DFT results

When an O vacancy near the o-HfO2(100)/a-SiO2 interface (1.8 Å into the orthorhombic HfO2 from interface 1, at a site bonded to 3 Hf) is calculated with TASK (remark: one site in one model; the defect moves or rebonds away from this site; the same calculation in HSE06 missed its lab check), the transition level above valence band of orthorhombic HfO2 (+2/0) is 4.58 eV.